Computed values

Compound; Symmetry; System; Theory; Result
LuGeNO₂; No. 74; fixed LaGeNO₂ cell; AM05; calculated lowest direct band-gap energy E_dir 0.946 eV
ZrTiAu; Imma; -; HISS; DOS within ~0.2 eV of E_F 0.919 states/eV per atom